Simulation summary

alpha-AlF3 (space group R-3c), Ti on Al's site
functional: DD-RSH-CAM
remark: this charge state isn't settled
distance from the Ti atom to its nearest neighbour, F (charge +1): 1.82 Å
displacement of the Ti atom from the lattice site (charge +1): 0.00 Å
distance from the Ti atom to its nearest neighbour, F (charge 0): 1.90 Å
displacement of the Ti atom from the lattice site (charge 0): 0.00 Å
distance from the Ti atom to its nearest neighbour, F (charge -1): 2.02 Å
displacement of the Ti atom from the lattice site (charge -1): 0.00 Å

cubic calcium fluoride, titanium interstitial (Ti_i)
functional: HSE
remark: the guest may have taken a host atom's site
distance from the Ti atom to its nearest neighbour, F (charge +4): 1.88 Å
distance from the Ti atom to its nearest neighbour, F (charge +3): 1.94 Å